Computed values

Q: What does r²SCAN give for lanthanum manganese rhodium boride (La2Mn2Rh3B4) [Fmmm]?
A: The calculated density is 7.989 g/cc, the nearest-neighbor distance averaged over all atoms is 2.296 Å, the unit-cell parameter a is 5.427 Å, the length of lattice vector b is 9.988 Å, the c-axis length is 11.34 Å and the average bond length from Mn to its 4 closest atoms is 2.103 Å.

Task: estimate the PET-OMat-S (machine-learned potential) result for lanthanum palladium germanide (LaPd4Ge2) [P42/mnm] (remark: without LO-TO splitting).
Answer: ω_max(Γ) 213 cm-1

Q: What does r²SCAN give for niobium hafnium oxide (Nb3HfO8) [Pmmm]?
A: The density of states within about 0.4 eV of the Fermi energy is 0.422 states/eV per atom.

Task: estimate the TASK result for the (111) surface of Cs2PoAt6 [Fm-3m] (20.7 Å film).
Answer: E_vac − E_CBM 3.74 eV

Task: estimate the PET-OMat-S (machine-learned potential) result for WPt2 intermetallic [Cmcm].
Answer: heat of formation -0.32 eV atom⁻¹

Task: estimate the HSE06+D3 result for a two-dimensional crystal of AuHS [Aem2] (1 layer thick).
Answer: computed band gap 2.93 eV

Task: estimate the PBEsol result for the (110) face of Sc3AgIn2 intermetallic [P4/mmm] (7.1 Å thin film) (remark: doubtful).
Answer: density of states within about 0.2 eV of the Fermi energy 0.976 states/eV per atom

Q: What does LDA give for a Ga_{Al} center (site 3 of 4) in NbMoCoAl9 intermetallic [P312] (1 out of 27) (remark: doubtful: it includes the strain energy of another functional's geometry)?
A: The substitutional energy is 0.26 eV.

Q: What does PBEsol give for a Ti_{Zr} center (15-fold site) in magnesium zirconium nitride (MgZr3N) [Cmcm] (1 out of 18)?
A: The density of states within about 0.4 eV of the Fermi energy is 0.668 states/eV per atom.

Q: What does PBEsol+DMFT give for a neutral Si vacancy in Y2TiNbSi2 [P-4m2] (24-atom cell)?
A: The largest paramagnetic-state d-shell local moment at long times is 0.227 Bohr magnetons and the highest instantaneous on-site magnetic moment of the d electrons is 1.773 Bohr magnetons.

Task: estimate the r²SCAN result for a (010) slab of TiNi5 intermetallic (approx. thickness 10 Å, Pd instead of the outermost Ni).
Answer: WF 4.61 eV

Q: What does HSE06 give for a Cl_{Te} center in 1T-palladium ditelluride (1 out of 36)?
A: The density of states within about 0.4 eV of the Fermi energy is 0.388 states/eV per atom.

Q: What does r²SCAN give for Zr6N5O [C2/m]?
A: The smallest interatomic separation is 2.205 Å.

Task: estimate the PBEsol result for the (11-20) surface of BaZn2Al [R-3m] (8.8 Å film).
Answer: WF 3.34 eV

Q: What does r2SCAN+rVV10 give for the (110) face of Sc5Pd4Zn intermetallic [P4/mmm] (6.9 Å thin film)?
A: The computed band gap is 0.00 eV.

Task: estimate the HSE12s result for MgLa2Zn [P4/mmm].
Answer: density of states within about 0.4 eV of the Fermi energy 0.832 states/eV per atom